(111) Co5Ni2 surface in C2/m, #12; DFT-r2SCAN; work function φ: 4.49 eV
Co5Pt2 in C2/m, (112) surface; RPBE; non-dissociative O2 adsorption energy with the RPBE functional: -1.17 eV
Sn(SO4)F2 in P2_1/c, #14; r²SCAN+rVV10; shear modulus μ: 37 GPa; Young's modulus: 89 GPa
Sc4Co2GaGe in P4/mmm, #123; DFT-r2SCAN; bulk elastic modulus: 98 GPa
GaAlO3 in Pnma, #62; r²SCAN+rVV10; density: 4.84 g/cm3; atomisation energy per atom: 5.79 eV per atom
BeThN2 in P2_1/c, #14, neutral nitrogen vacancy; DFT-r2SCAN; change in net magnetic moment per vacancy: 1 μ_B
PtRuTe4 in P21/c, (102) surface; r²SCAN+rVV10; surface energy per unit area: 0.67 J/m^2
H-lanthanum borate; DFT-r2SCAN; weighted surface energy of the Wulff shape: 0.68 J/m^2; area fraction of the dominant facet family in the Wulff shape: 57 %; Wulff shape flatness: 1.35; equilibrium crystal shape (ECS) elongation: 1.09; Wulff shape sphericity Ψ: 0.82; formation energy ΔEf for a 5 nm crystallite: -3.247 eV per atom
Mg12Sb6ON17 in P1; r²SCANh; atomic volume: 13.4 Å³ per atom
Cs2GaTaSe4S in C2, #5, elements: metals; r²SCAN+rVV10; E_form of the lowest-energy stoichiometric antisite pair: 1.63 eV
Ni4Ga3Sn2 in I4/mmm, (001) surface, no spin; DFT-PBEsol; surface energy per unit area: 0.18 J/m^2
Li3I2Br in Cmc2_1, #36; DFT-HSE06; formation energy per atom: -1.47 eV per atom
NaHg2GaTe4 in I-42m, #121; r²SCAN+rVV10; atomic volume: 34.2 Å³ per atom
VRh4Zn4Ga in Amm2, #38; DFT-r2SCAN; atomic volume: 13.5 Å³ per atom
(111) KWO3 surface in Pn-3, #201; r²SCAN+rVV10; valence band maximum below the vacuum level: 3.52 eV
Cu23ZnAs7PoS32 in Cm, #8; DFT-HSE06; total magnetic moment per atom: 0.00 Bohr magnetons per atom